According to SevenNet-0 (machine-learned potential), the (110) face of VScGe4 [No. 22] (8.7 Å film) has an E_surf of 0.8 J/m².
According to PBE+D3(BJ), BiSb3Se2Te4 [Pm] has a mean atomic volume of 30 Å^3/atom.
At the PBEsol+D3 level, a two-dimensional structure of CdCl2 [No. 166] (1 layer) shows an E_vac − E_VBM of 8.0 eV.
At the PBEsol level, ordered Sc0.6In0.4N [No. 12] shows a minimum interatomic distance of 2.205 angstrom.
At the PBEsol level, SnMg2SiN4 [No. 6] shows a crystallographic density Dx of 4.239 g/cm3, an average nearest-neighbor distance ⟨dNN⟩ of 1.875 angstrom, a ⟨dNN⟩ for Si of 1.659 angstrom and a ⟨dNN⟩ for Sn of 1.981 angstrom.
At the WC level, HfP [No. 225] shows a near-Fermi-level density of states (DOS, window half-width ≈ 0.2 eV) of 0.414 states/eV per atom and an average vF of 8.845 10⁵ m/s.
According to HSE06@PBE, MgGeNP [No. 156] has a calculated E_gap of 2.2 eV.
According to PBEsol+D3(BJ), a two-dimensional structure of Bi2Te3 [No. 166] (2 layers) has an E_vac − E_VBM of 4.9 eV. Experiment gives Bi2Te3 (R-3m) an ionisation energy of 5.3 eV (photoemission threshold).
According to revPBE, the (10-10) face of Nb2C [No. 164] (5.4 Å film) has a workfunction of 2.7 eV.
At the r²SCAN level, the (001) surface of Co2CuAl [C2/c] (4.1 Å film) (remark: doubtful) shows a workfunction of 4.7 eV.
At the MACE-MPA-0 (machine-learned potential) level, ZrN [No. 194] shows an E_form of -1.4 eV per atom. As measured, ZrN (Fm-3m) has a formation enthalpy of -87 kcal/mol (298 K).
At the r²SCAN level, the (11-20) surface of YAlInN3 [P3m1] (8.1 Å film) shows a conduction band minimum below the vacuum level of 2.8 eV.
At the PW91 level, Sr2CaF6 [P-3m1] shows a mh* (harmonic average over directions) of 3.181 m_e.
According to PBEsol, ordered Ga0.5Al0.5Sb [No. 160] has a mean atomic volume of 29 Å^3/atom.
According to PET-OMAD-S (machine-learned potential), the (0001) face of Ag [No. 166] (14.0 Å film) has an E_surf of 1.0 J/m². As measured, Ag (Fm-3m) has a mean surface energy of 1.14 J/m² (crystal-vapor).
At the PBE level, a neutral oxygen vacancy defect (Vac_O) (5-fold site) in Be3SrO4 [No. 190] (48-atom cell, from the pure elements) shows a formation enthalpy of 6.7 eV.
At the PBEsol level, a neutral selenium vacancy defect (Vac_Se) (site 1 of 2) in Pt4TeS3Se4 [No. 143] (36-atom cell) shows a calculated energy of the lowest unoccupied state relative to the highest occupied state of 0.027 eV.
At the PBE level, the (11-20) face of ordered Sn0.25Si0.75 [No. 160] (10.2 Å film, hydrogen-capped) shows a conduction band minimum below the vacuum level of 3.6 eV.
At the SevenNet-l3i5 (machine-learned potential) level, SnMg4GeSi2O12 [No. 1] shows an E_form of -2.4 eV per atom.
According to PBEsol, titanium at the lutetium position (Ti_Lu) in Al8CoLu2 [No. 65] (1 in 6) has a cell length a of 5.819 angstrom, a length of lattice vector b of 5.827 angstrom, a lattice constant c of 10.83 angstrom, a ⟨dNN⟩ (dopant site, 12-fold coordination) of 2.863 angstrom and a change in average atomic volume of -1.885 %.
According to r²SCAN, the (010) face of Cd3S2Se [No. 44] (12.6 Å film) has an E_vac − E_VBM of 6.0 eV.
At the r2SCAN+rVV10 level, Cd [No. 139] shows a near-Fermi-level density of states (DOS, window half-width ≈ 0.2 eV) of 0.297 states/eV per atom and an average vF of 14.65 10⁵ m/s.
According to PBE0@PBE, CdZnMoWO8 [P2] has a calculated E_gap of 5.0 eV.
According to r²SCAN, ordered Cd0.5Zn0.5As2 [No. 22] has a cell length a of 4.550 angstrom, a length of lattice vector b of 10.84 angstrom and a lattice constant c of 11.38 angstrom.